Task: estimate the r2SCAN+rVV10 result for iridium incorporated on the aluminum sublattice (11-fold site) in Pt2Al3 (No. 164) (substituted fraction x = 1/27) (remark: doubtful: it includes the strain energy of another functional's geometry).
Answer: substitution energy E_sub 2.9 eV

Task: estimate the hybrid DFT (HSE06) result for copper nitride (No. 221).
Answer: calculated widest DOS gap near the Fermi level E_F 0.892 eV and calculated energy of the lowest unoccupied state relative to the highest occupied state 0.892 eV
In experiments on it, the band gap is 1.75 eV.

Q: What does DFT (r2SCAN) give for K4Cd2PbSn (No. 38)?
A: The formation energy from the elements is -0.3 eV/atom.

Task: estimate the r2SCAN+D3(BJ) result for a sheet of Hf4NbS10 (C2/m) (2 layers).
Answer: cleavage energy 0.4 J/m²

Task: estimate the DFT (PBEsol) result for a Sc5GeTe4(100) slab (No. 87) (t_film = 4.6 Å).
Answer: workfunction 3.6 eV

Q: What does vdW-DF-cx give for hexagonal C40 titanium disilicide?
A: The DOS within ~0.4 eV of E_F is 0.419 states/eV per atom.

Task: estimate the DFT (PBEsol) result for a neutral lanthanum vacancy (next to 5 Al, 4 Au and 2 La) in La3AuAl3 (No. 12) (pure-element reservoirs, 42-atom supercell).
Answer: defect formation enthalpy ΔH_f 2.6 eV

Q: What does hybrid DFT (HSE06) give for the (100) surface of Ga2Al3O8 (C2/m) (9.0 Å film)?
A: The calculated band gap is 0.0 eV.

Q: What does GAM give for CsRbCaCl4 (No. 107)?
A: The ε_∞ (isotropic average) is 2.454, the polarization-averaged long-wavelength refractive index is 1.566 and the optical birefringence (extraordinary minus ordinary) is 0.002.

Task: estimate the optPBE-vdW result for silver incorporated on the palladium sublattice in LaPd (No. 62) (substituted fraction x = 1/16).
Answer: DOS within ~0.4 eV of E_F 0.785 states/eV per atom

Q: What does HISS give for a HfZr2(10-10) slab (No. 191) (t_film = 4.3 Å)?
A: The DOS within ~0.2 eV of E_F is 0.853 states/eV per atom.

Task: estimate the vdW-DF2 result for a CsRhSe2(11-20) slab (No. 164) (t_film = 7.7 Å).
Answer: surface energy per unit area 0.4 J/m²

Q: What does DFT (PBEsol) give for Cu4ZnCdAl2Te8 (No. 38)?
A: The formation energy from the elements is -0.2 eV/atom.

Q: What does DFT (r2SCAN) give for a neutral zinc-on-gallium antisite in AgZnGaSe3 (No. 8) (36 atoms/cell)?
A: The average nearest-neighbor outward relaxation at the defect site is 0.021 angstrom and the max. displacement of host atoms is 0.075 angstrom.

Task: estimate the DFT (PBEsol) result for MgCd8 (No. 139).
Answer: calculated band gap 0.0 eV

Task: estimate the DFT (r2SCAN) result for a neutral Rh vacancy in Rh2InSi (P4/mmm) (32-atom cell, from the pure elements).
Answer: defect formation enthalpy ΔH_f 1.7 eV